First-principles data

Crystal  Space group  Case  Theory  Result
InGaO3  R3c  -1% biaxial strain in the (10-10) plane  DFT-PBEsol  strain energy per atom 2.106 meV atom⁻¹; average in-plane stress (tensile positive) -2.785 GPa
Rb2TaNbO6  P4/mmm  on the lattice of K2TaNbO6  PBE0@PBE  computed E_gap 4.2 eV
ordered Bi2Se0.75Te0.25  P3m1  -  r2SCAN+D3(BJ)  average volume per atom 32 Å³ per atom
Ta3BiN4O4  Cm  -  DFT-r2SCAN  average electron effective mass 1.76 m0